Q: What does r2SCAN meta-GGA give for V4Pt (R-3m)?
A: The N(E) within ~0.2 eV of EF is 0.931 states/eV per atom.

Q: What does HSE12 give for HfTiAu2 (P4mm) (under biaxial strain of -2.25% in the (001) plane, other dimensions fixed)?
A: The N(E) within ~0.2 eV of EF is 0.337 states/eV per atom, the average vF is 6.339 10⁵ m/s, the elastic strain energy is 21.35 meV atom⁻¹ and the average in-plane stress (σxx + σyy)/2 (tensile > 0) is -8.927 GPa.